Computed values

According to TM, tetragonal WO3 (P-42_1m) (-0.75% isotropic strain within the (100) plane) has a half-trace of the in-plane stress tensor (compression negative) of -0.085 GPa.